First-principles data

DFT-r2SCAN run on Rb2Pt (space group Fm-3m), (211)-oriented surface finished: specific surface energy = 0.29 J/m2
DFT-r2SCAN run on chalcopyrite CdSiAs2 (space group I-42d) finished: average volume per atom = 23.9 Å³/atom
DFT-r2SCAN run on NbP2 (space group C2/m), (111)-oriented surface finished: specific surface energy = 1.44 J/m2
Boltzmann equation in PET-OMat, on a structure that the potential relaxed and DFT didn't run on CaCu3Ti4O12 (space group Im-3), temperature: 300 (remark: without scattering by spins) finished: direction-averaged lattice thermal conductivity at 300 K from the phonon BTE with a machine-learning interatomic potential = 3.91 W/(m K), maximum directional lattice thermal conductivity κ_lat at T = 300 K (BTE with MLIP force constants) = 3.91 W/(m K), MLIP-BTE phonon thermal conductivity at 300 K, minimised over all directions = 3.91 W/(m K), max-to-min anisotropy ratio of the phonon thermal conductivity at 300 K from BTE calculations with a machine-learned force field = 1.00, κL,avg (300 K, isotopically pure, BTE, MLIP) = 3.93 W/(m K), 300 K lattice thermal conductivity (LTC) along a from the Peierls–Boltzmann equation using a machine-learned potential = 3.91 W/(m K)